Simulation summary

* Ca2 Ge1 O6 Ti1 (space group I4/m): B3PW91 (remark: doubtful: it includes the strain energy of another functional's geometry) energy of mixing from CaTiO3 and CaGeO3 in the I4/mcm structure -21.55 meV/atom